HSE run on La₀.₂Al₀.₂O₀.₆ glass, Y dopant on a La site (Y_La), mean over sites (remark: this method failed its lab check; a learned potential made the glass; the carrier often lies away from the defect) finished: transition level above valence band (+1/0) = 0.84 eV, transition level below conduction band (+1/0) = 4.43 eV, transition level above valence band (0/-1) = 4.87 eV, transition level below conduction band (0/-1) = 0.39 eV
HSE run on Al₀.₄₂₈₆N₀.₁₄₂₉O₀.₄₂₈₆ glass, F dopant on a N site (F_N), mean over sites (remark: this method failed its lab check in oxides; a learned potential made the glass; the carrier often lies away from the defect) finished: transition level above valence band (0/-1) = 4.50 eV, transition level below conduction band (0/-1) = 0.07 eV
HSE run on Zr₀.₁₈₁₈Al₀.₁₈₁₈O₀.₆₃₆₄ glass, Ce dopant on a Zr site (Ce_Zr), mean over sites (remark: this method failed its lab check; a learned potential made the glass; the carrier often lies away from the defect) finished: transition level above valence band (+1/0) = 0.77 eV, transition level below conduction band (+1/0) = 4.50 eV
r²SCAN run on Si₀.₃₃₃₃O₀.₆₆₆₇ glass, missing O atom (v_O), mean over sites (remark: the same calculation in HSE06 failed its lab check; a learned potential made the glass) finished: transition level above valence band (+2/+1) = 2.22 eV, transition level above valence band (+1/0) = 1.18 eV, transition level above valence band (0/-1) = 6.54 eV, transition level above valence band (-1/-2) = 6.24 eV, transition level above valence band (+2/0) = 1.70 eV, transition level above valence band (0/-2) = 6.39 eV
r²SCAN run on Ti₀.₃₃₃₃O₀.₆₆₆₇ glass, F interstitial (Fᵢ), mean over sites (remark: the same calculation in HSE06 failed its lab check; a learned potential made the glass) finished: transition level above valence band (0/-1) = 0.39 eV
r²SCAN run on Hf₀.₁₆₆₇Si₀.₁₆₆₇O₀.₆₆₆₇ glass, S dopant on an O site (S_O), mean over sites (remark: the same calculation in HSE06 failed its lab check; a learned potential made the glass) finished: transition level above valence band (+2/+1) = 1.47 eV, transition level above valence band (+1/0) = 0.58 eV, transition level above valence band (0/-1) = 4.66 eV, transition level above valence band (+2/0) = 1.03 eV
r²SCAN run on amorphous La2Hf2O7, Ti on Hf's site, mean over sites (remark: the same calculation in HSE06 failed its lab check; a learned potential made the glass) finished: transition level above valence band (+1/0) = 0.08 eV, transition level above valence band (0/-1) = 3.43 eV, transition level above valence band (-1/-2) = 4.17 eV
HSE run on Si₀.₄N₀.₄O₀.₂ glass, vanadium dopant on a Si site, mean over sites (remark: this method failed its lab check in oxides; a learned potential made the glass) finished: transition level above valence band (+1/0) = 0.72 eV, transition level below conduction band (+1/0) = 3.96 eV, transition level above valence band (0/-1) = 2.23 eV, transition level below conduction band (0/-1) = 2.45 eV, transition level above valence band (-1/-2) = 4.18 eV, transition level below conduction band (-1/-2) = 0.51 eV
HSE run on amorphous Al2O3, interstitial Fe, mean over sites (remark: this method failed its lab check; a learned potential made the glass) finished: transition level above valence band (+3/+2) = 1.06 eV, transition level below conduction band (+3/+2) = 4.41 eV, transition level above valence band (+2/+1) = 3.71 eV, transition level below conduction band (+2/+1) = 1.75 eV, transition level above valence band (+1/0) = 4.83 eV, transition level below conduction band (+1/0) = 0.63 eV
HSE run on amorphous AlN, Ni on Al's site, mean over sites (remark: this method failed its lab check in oxides; a learned potential made the glass; the carrier often lies away from the defect) finished: transition level above valence band (+1/0) = 0.56 eV, transition level below conduction band (+1/0) = 2.96 eV, transition level above valence band (+1/-1) = 0.80 eV, transition level below conduction band (+1/-1) = 2.72 eV
HSE run on Al₀.₂₅Hf₀.₁₂₅O₀.₆₂₅ glass, Co dopant on a Hf site (Co_Hf), mean over sites (remark: this method failed its lab check; a learned potential made the glass; often metastable) finished: transition level above valence band (-2/-3) = 5.67 eV, transition level below conduction band (-2/-3) = 0.06 eV
r²SCAN run on amorphous Ta2O5, electrons trapped by the film itself, mean over sites (remark: the same calculation in HSE06 failed its lab check; a learned potential made the glass) finished: transition level above valence band (0/-1) = 3.73 eV, transition level above valence band (-1/-2) = 3.86 eV, transition level above valence band (0/-2) = 3.80 eV
r²SCAN run on amorphous Ga2O3, interstitial Cl, mean over sites (remark: the same calculation in HSE06 failed its lab check; a learned potential made the glass) finished: transition level above valence band (+1/0) = 0.97 eV, transition level above valence band (0/-1) = 0.50 eV, transition level above valence band (+1/-1) = 0.74 eV
HSE run on Hf₀.₃₃₃₃O₀.₆₆₆₇ glass, C interstitial (Cᵢ), mean over sites (remark: this method failed its lab check; a learned potential made the glass) finished: transition level above valence band (+4/+2) = 2.89 eV, transition level below conduction band (+4/+2) = 2.73 eV, transition level above valence band (+2/0) = 3.76 eV, transition level below conduction band (+2/0) = 1.86 eV, transition level above valence band (0/-2) = 3.60 eV, transition level below conduction band (0/-2) = 2.02 eV
HSE run on W₀.₂₅O₀.₇₅ glass, Ta dopant on a W site (Ta_W), mean over sites (remark: this method failed its lab check; a learned potential made the glass; the carrier often lies away from the defect) finished: transition level above valence band (-1/-2) = 3.48 eV, transition level below conduction band (-1/-2) = 0.29 eV, transition level above valence band (-2/-3) = 3.70 eV, transition level below conduction band (-2/-3) = 0.06 eV
HSE run on In₀.₄O₀.₆ glass, F interstitial (Fᵢ), mean over sites (remark: this method failed its lab check; a learned potential made the glass) finished: transition level above valence band (0/-1) = 1.05 eV, transition level below conduction band (0/-1) = 1.08 eV